* orthorhombic AlFe4La2Si3 (space group Amm2, No. 38), treated as non-magnetic: DFT (r2SCAN) mean atomic volume 16.7 Å3/atom
* orthorhombic P2Sr2Ta (space group Pmc21, No. 26): DFT (r2SCAN) mean atomic volume 25.3 Å3/atom
* monoclinic BiIn2Sb (space group P2/m, No. 10): r²SCAN+rVV10 mean atomic volume 36.6 Å3/atom
* Ba3GaTiN4 (space group P-1): DFT (r2SCAN) mean atomic volume 18.6 Å3/atom